Calculated properties

[r2SCAN] Σ3 (110) twist grain boundary in rock-salt TiN: distance from the center of the largest interstitial hole to the nearest nucleus = 2.34 Å